Relaxed structures from a DFT study of one N atom on free-standing monolayer 1H-MoS2 with O in place of one S of the upper face

They can include metastable forms, forms that only their symmetry keeps from distorting, and reference structures, such as a clean host or a free molecule. Many lattices were held, and may come from another functional. Learned potentials proposed many of the starting structures, and made any amorphous part.

A sheet (27 Mo, 1 N, 1 O and 53 S atoms, net moment 1 μB), relaxed in r2SCAN+rVV10:
82
Lattice="14.2902 8.2505 0 -14.2902 8.2505 0 0 0 17" pbc="T T F"
S 0.596 0.345 6.555
N 13.593 7.849 7.076
S -1.613 2.709 7.175
S 1.683 2.837 7.203
S -9.516 5.496 7.241
S 0.001 5.512 7.241
S 10.987 8.225 7.213
S -10.993 8.291 7.203
S -1.675 13.654 7.213
S 1.539 13.751 7.175
S 4.805 2.775 7.305
S -6.358 5.498 7.281
S -3.188 5.492 7.261
S 3.198 5.52 7.296
S 6.342 5.5 7.326
S 9.474 5.47 7.289
S -4.769 8.243 7.306
S -1.603 8.245 7.283
S 1.582 8.247 7.282
S 7.898 8.237 7.298
S -7.911 8.261 7.296
S 4.754 8.25 7.307
S -6.357 10.994 7.325
S -3.209 10.973 7.297
S -0.024 10.976 7.261
S 3.162 10.995 7.261
S 6.339 10.991 7.284
S 9.493 10.993 7.261
Mo 12.706 9.06 8.642
Mo -0.092 14.725 8.642
Mo 1.648 0.952 8.673
Mo 0.009 3.628 8.739
Mo -11.144 6.445 8.739
Mo -3.17 3.632 8.788
Mo 3.195 3.681 8.847
Mo -7.95 6.417 8.835
Mo -4.765 6.396 8.846
Mo -1.592 6.393 8.82
Mo 1.582 6.408 8.835
Mo 11.085 6.401 8.798
Mo -9.506 9.177 8.847
Mo -0.008 9.158 8.838
Mo 3.156 9.177 8.846
Mo 9.499 9.163 8.826
Mo -1.605 11.896 8.826
Mo 1.56 11.94 8.788
Mo 4.741 11.926 8.82
Mo 7.927 11.915 8.838
Mo 6.356 3.671 8.889
Mo 4.756 6.427 8.878
Mo 7.927 6.417 8.874
Mo -6.347 9.157 8.878
Mo -3.18 9.15 8.863
Mo 6.334 9.173 8.863
Mo -4.77 11.908 8.874
O 0.022 0.013 9.604
S -1.547 2.626 10.272
S 1.551 2.695 10.331
S -11.181 8.247 10.331
S 11.19 8.261 10.313
S -1.542 13.811 10.313
S 1.5 13.849 10.272
S -4.748 2.748 10.379
S 4.753 2.744 10.43
S -3.16 5.445 10.376
S -0.011 5.431 10.351
S -6.366 5.492 10.4
S 3.153 5.5 10.421
S 6.345 5.511 10.445
S 9.541 5.509 10.416
S -7.951 8.232 10.42
S -4.756 8.219 10.424
S -1.581 8.218 10.4
S 1.572 8.242 10.4
S 4.74 8.274 10.425
S 7.939 8.263 10.421
S -6.346 10.991 10.445
S -3.165 10.995 10.421
S 0.006 11.016 10.378
S 3.135 11.043 10.377
S 6.326 11.024 10.4
S 4.697 13.778 10.351

A sheet (27 Mo, 1 N, 1 O and 53 S atoms, net moment 1 μB), relaxed in r2SCAN+rVV10:
82
Lattice="14.2902 8.2505 0 -14.2902 8.2505 0 0 0 17" pbc="T T F"
S 2.195 3.129 6.616
S -0.12 16.396 7.007
N 0.92 2.34 7.114
S -1.728 2.694 7.146
S -0.012 5.477 7.138
S -11.163 8.279 7.112
S -6.364 5.497 7.223
S -3.207 5.487 7.204
S 9.511 5.492 7.25
S 3.266 5.611 7.186
S -4.774 8.248 7.227
S -1.603 8.248 7.203
S 11.056 8.231 7.202
S -7.938 8.254 7.197
S 1.59 8.265 7.199
S 4.786 8.283 7.248
S -9.393 11.032 7.18
S -6.319 11.007 7.243
S -3.181 10.993 7.238
S -0.017 10.992 7.212
S 3.164 11.002 7.217
S 6.339 11.005 7.242
S 9.477 10.988 7.231
S -1.622 13.713 7.197
S 1.549 13.727 7.164
S 4.754 13.748 7.185
S 6.388 5.527 7.26
S 7.929 8.254 7.265
Mo 1.415 0.863 8.583
Mo -0.059 3.572 8.621
Mo 3.301 3.74 8.69
Mo -11.155 6.44 8.698
Mo -1.589 6.392 8.733
Mo 1.593 6.397 8.715
Mo 12.71 9.098 8.685
Mo -9.565 9.189 8.704
Mo -0.035 14.7 8.686
Mo -3.21 3.644 8.762
Mo -7.967 6.425 8.759
Mo -4.775 6.412 8.78
Mo 7.951 6.427 8.829
Mo 4.79 6.455 8.811
Mo -6.362 9.166 8.785
Mo -3.179 9.154 8.786
Mo -0.008 9.156 8.763
Mo 3.167 9.176 8.785
Mo 6.35 9.189 8.821
Mo 9.522 9.168 8.805
Mo -7.897 11.927 8.806
Mo -4.75 11.912 8.813
Mo -1.588 11.911 8.785
Mo 1.567 11.925 8.761
Mo 4.739 11.935 8.777
Mo 7.918 11.927 8.799
Mo -3.178 14.66 8.78
O -0.022 16.485 9.75
S 1.59 2.712 10.097
S 0.005 5.405 10.231
S -11.252 8.298 10.207
S -1.555 2.686 10.254
S -9.587 5.546 10.302
S -6.38 5.523 10.34
S -3.163 5.484 10.318
S 3.163 5.507 10.316
S -4.774 8.239 10.344
S -1.58 8.208 10.319
S 1.571 8.212 10.309
S 11.17 8.249 10.328
S -8.006 8.265 10.302
S -9.529 10.987 10.31
S 0.003 10.99 10.332
S 3.147 11.022 10.335
S -1.552 13.787 10.32
S 1.549 13.814 10.278
S -4.77 2.759 10.356
S 6.359 5.506 10.383
S 4.749 8.281 10.373
S 7.947 8.268 10.384
S -6.336 10.983 10.369
S -3.156 10.984 10.359
S 6.322 11.038 10.362
S -4.738 13.752 10.372

A sheet (27 Mo, 1 N, 1 O and 53 S atoms, net moment 1 μB), relaxed in r2SCAN+rVV10:
82
Lattice="14.2902 8.2505 0 -14.2902 8.2505 0 0 0 17" pbc="T T F"
S 0.083 0.048 6.831
S -1.596 2.801 6.948
S -4.776 2.774 7.019
S 1.608 2.773 6.969
S 4.766 2.752 7.004
S -9.508 5.492 7.004
S -6.348 5.506 7.017
S -3.178 5.509 7.018
S 0.003 5.523 7.001
S 3.174 5.509 7.009
S 6.328 5.498 7.019
S 9.454 5.46 6.963
S -7.934 8.246 7.01
S -4.767 8.245 7.022
S -11.085 8.257 6.97
S -1.589 8.253 7.023
S 1.594 8.253 7.018
S 4.755 8.252 7.024
S 7.914 8.251 7.024
S 11.024 8.319 6.98
S -6.366 10.984 7.019
S -3.187 10.981 7.023
S 0.015 10.979 7.021
S 3.181 10.996 7.022
S 6.35 11 7.025
S -1.573 13.639 6.982
S 1.628 13.719 6.952
Mo 1.59 0.919 8.483
Mo -1.519 1.024 8.518
Mo -0.002 3.672 8.539
Mo 10.98 6.34 8.55
Mo -11.112 6.414 8.542
N 12.681 7.322 8.53
Mo 0.126 14.674 8.52
Mo -6.356 3.682 8.582
Mo -3.158 3.671 8.57
Mo 3.173 3.668 8.558
Mo 6.338 3.661 8.575
Mo -7.938 6.419 8.573
Mo -4.765 6.416 8.583
Mo -1.585 6.418 8.574
Mo 1.59 6.418 8.572
Mo 4.749 6.417 8.581
Mo 7.921 6.4 8.576
Mo -9.528 9.166 8.558
Mo -6.359 9.157 8.58
Mo -3.184 9.157 8.584
Mo 0.01 9.157 8.582
Mo 3.173 9.167 8.585
Mo 6.337 9.166 8.586
Mo 9.487 9.2 8.575
Mo -4.788 11.912 8.576
Mo -1.58 11.868 8.577
Mo 1.599 11.931 8.574
Mo 4.765 11.921 8.578
O 0.148 0.087 9.602
S 1.572 2.711 10.088
S 4.747 2.742 10.124
S -4.762 2.77 10.135
S -1.551 2.758 10.142
S -9.535 5.512 10.124
S -6.356 5.508 10.143
S -3.168 5.498 10.136
S 0.005 5.489 10.121
S 3.164 5.487 10.134
S 6.332 5.492 10.137
S -7.957 8.249 10.134
S -4.771 8.245 10.145
S -1.586 8.245 10.14
S 1.591 8.242 10.143
S 4.754 8.248 10.147
S 7.927 8.247 10.137
S -11.157 8.26 10.09
S 11.075 8.303 10.13
S -6.368 10.989 10.137
S -3.186 10.992 10.137
S 0.016 10.993 10.137
S 3.177 11.009 10.139
S 6.348 11.006 10.141
S -1.564 13.691 10.132
S 1.612 13.781 10.145
S 9.476 5.472 10.169
